First-principles data

## D019 WCo3 (P63/mmc), dilute Ru solute
r2SCAN meta-GGA results
remark: it replaces Co
enthalpy of dissolution per solute atom at saturation: 0.17 eV
change in volume on solute incorporation: 4.1 Å³ per solute atom

## tetragonal rutile tin dioxide, Ga_Sn-F_O associate
HSE06 hybrid DFT results
(+/0) defect level above the top of the valence band: 0.38 eV
donor ionization energy (+/0): 2.46 eV

## Rb₃GePSe₇ (P-1, #2), As_Se, lattice site 2i, frac. coords [0.04, 0.93, 0.69]
r2SCAN+rVV10 with HSE06 band edges results
zero-phonon energy for electron capture at a centre of charge 0: 1.28 eV
relaxation energy for electron capture in charge state 0: 0.37 eV
mean phonon energy ħω for electron capture at q = 0: 27 meV
lower-bound estimate of the Huang–Rhys parameter S for electron trapping in charge state 0: 13.9
classical ΔEb for nonradiative electron capture at charge 0: 0.55 eV
free-to-bound emission peak (radiative electron capture, initial q = 0): 0.91 eV

## Ti₄GeSi₇(011) surface (I2₁2₁2₁, #24), terminated by TiSi₂ over TiSi₂ and TiGeSi
r2SCAN meta-GGA results
E_vac − EF: 4.14 eV

## Ag₂InGaTe₄ (I-4, #82), V_Ag, 2a (0, 0, 0)
DD-RSH-CAM results
acceptor ionization energy (0/−): 0.04 eV
(0/−) defect level below the bottom of the conduction band: 1.37 eV

## anti-K2NiF4-type Ba₄Sb₂O(001) surface, terminated by Ba over Sb
r2SCAN+rVV10 results
energy of filled surface states above the top of the valence band: 0.46 eV
direction-averaged surface stress (tensile positive): 0.8 N/m

## Co₀.₅₂₄Ni₀.₄₇₆Si₂ (Fm-3m, #225), random solid solution
r2SCAN meta-GGA results
mean Ni–Si NN distance: 2.32 Å
mean Co–Si NN distance: 2.30 Å

## barium zincate (BaZnO₂) (P3₁21, #152), (10-10) facet, terminated by ZnO over ZnO, from the bulk band edges
HSE06 hybrid DFT results
VBM depth below vacuum: 6.06 eV